Q: What does r2SCAN meta-GGA give for Cl-for-Al substitution at the Σ3 (112)[11̄0] STGB of L1₂-ordered Al₃Sc (solute concentration per unit boundary area: 0.61 nm⁻²)?
A: The closest Cl-Sc approach is 2.65 Å, the closest Cl-Al approach is 2.78 Å, the QTAIM (Bader) atomic charge of the Cl solute is -0.94 e and the change in grain boundary normal expansion with respect to the clean boundary is 0.05 Å.